DFT results

Calculations on Pt2CsTe3 [R-3m] with HSE06 hybrid DFT yield a calculated energy gap of 1.1 eV. Calculations on BaLiSb [P6_3/mmc] with GGA-PBE yield a mass per unit volume of 4.58 g/cm³ and an energy of cohesion of 3.03 eV/atom. With HSE06 hybrid DFT, we obtain for BiBaRb [P-62m] a calculated energy gap of 0.6 eV. With r2SCAN meta-GGA, we obtain for TiAlKO4 [P6_3] a formation energy per atom of -3.0 eV/atom. With r2SCAN meta-GGA, we obtain for Pt5Gd [P6/mmm] a shear modulus G of 80 GPa and an E-modulus of 211 GPa. Calculations on FeCoK3O5 [P1] with r2SCAN+U yield a net magnetization of 0.0 μ_B/atom. Calculations on ScBe2F7 [C2] with PBE0 yield a net magnetization of 0.0 μ_B/atom. With GGA-PBE, we obtain for Ge5B2O13 [C2] an atomic volume of 29 Å^3/atom.